{"compound": "Cd4SSeTe2", "space_group": "P-42m", "method": "Stillinger-Weber (force field)", "bulk modulus [GPa]": 48}
{"compound": "wurtzite InN", "space_group": "P6_3mc, hexagonal", "method": "DFT (LDA)", "bulk modulus [GPa]": 146, "experiment": "bulk modulus 125 GPa (wurtzite, X-ray diffraction)"}
{"compound": "Al6 Co2 Rh1 Ru3", "space_group": "Cmmm, orthorhombic", "method": "PET-OMat-S (machine-learned potential)", "bulk modulus [GPa]": 188}
{"compound": "Fe1 Ni2", "space_group": "Cmcm, orthorhombic", "method": "MACE-MPA-0 (machine-learned potential)", "bulk modulus [GPa]": 193}
{"compound": "Zn2PbGeO6", "space_group": "R3", "method": "PET-OMAD-S (machine-learned potential)", "bulk modulus [GPa]": 170}
{"compound": "rutile GeO2", "space_group": "P42/mnm", "method": "DFT (LDA)", "bulk modulus [GPa]": 260, "experiment": "bulk modulus 258 GPa (rutile, K' fixed at 7)"}
{"compound": "ordered Sn0.25Si0.75C", "space_group": "P-43m, cubic", "method": "PET-OMat-S (machine-learned potential)", "bulk modulus [GPa]": 180}
{"compound": "Ni1 W1", "space_group": "P4/mmm, tetragonal", "method": "DFT (PBE)", "bulk modulus [GPa]": 262}